compound  space group  system  method  result
CoPt6Cu5  Immm  -  PBEsol  formation energy -0.10 eV atom⁻¹
NiAuIn  Imma  +1.6% uniaxial strain along [010], other dimensions held  r2SCAN  mean NN distance 2.646 Å; shortest bond length from Au to its first coordination sphere 2.646 Å; longest Au–neighbour distance in the first coordination sphere 3.376 Å